Simulation summary

We ran r²SCAN+D3(BJ) on a CaPdCuZn(11-20) slab in R3m (4.3 Å thick film) and found that its N(E) within ~0.2 eV of E_F is 0.383 states/eV per atom. When an Y4RuPt3(110) slab in P4/mmm (9.7 Å thick film) is calculated with HSE06 (remark: doubtful), the N(E) within ~0.2 eV of E_F is 0.453 states/eV per atom. We ran HSE06 on a WRh3Al2(110) slab in P4/mmm (12.1 Å thick film) and found that its N(E) within ~0.2 eV of E_F is 0.228 states/eV per atom. We ran HSE06 on the (10-10) surface of YSc2Pd4In in R-3m (5.4 Å film) and found that its N(E) within ~0.2 eV of E_F is 0.488 states/eV per atom. We ran PBEsol on a (10-10) slab of Zr2CoGa3 (around 9 Å in thickness, indices relative to the ordered structure's axes, outermost Ga exchanged for Al) and found that its N(E) within ~0.2 eV of E_F is 0.904 states/eV per atom. We ran HSE06 on the (010) surface of La3GaO in C2/m (8.7 Å film) and found that its N(E) within ~0.2 eV of E_F is 0.646 states/eV per atom. When SrRh2O6 in P-31m is calculated with HSE06, the N(E) within ~0.2 eV of E_F is 0.350 states/eV per atom, the spin polarization ratio near the Fermi energy is -100 % and the highest spin magnetic moment among all atomic sites is 0.876 Bohr magnetons. We ran HSE06 on the (11-20) surface of BaInTeO6 in P312 (5.5 Å film) and found that its N(E) within ~0.2 eV of E_F is 0.568 states/eV per atom. When the (010) surface of Nb5Cr in Cmmm (20.0 Å film) is calculated with rVV10, the N(E) within ~0.2 eV of E_F is 1.231 states/eV per atom. When Ca3Pd2Ag in P4/mmm is calculated with HISS, the N(E) within ~0.2 eV of E_F is 0.308 states/eV per atom. We ran LDA on the (11-20) surface of NiAgCu2Al6 in P3m1 (6.2 Å film) (remark: doubtful) and found that its N(E) within ~0.2 eV of E_F is 0.362 states/eV per atom. We ran PBEsol on a TiAu2Cu(110) slab in P4/mmm (6.3 Å thick film) and found that its N(E) within ~0.2 eV of E_F is 0.766 states/eV per atom, its spin polarization ratio near the Fermi energy is -1.73 % and its highest spin magnetic moment among all atomic sites is 0.093 Bohr magnetons.